| Crystal | Symmetry | Theory | Result |
|---|---|---|---|
| tetragonal iron nickel nitride Fe2Ni2N | No. 123 | r²SCAN | average volume per atom 10.5 A^3/atom |
| CsPt4 | P63/mmc | GGA-PBEsol | theoretical density 10.13 g/cm3; decomposition energy (negative if stable) 193 meV atom⁻¹; N(EF) 1.01 per eV per atom |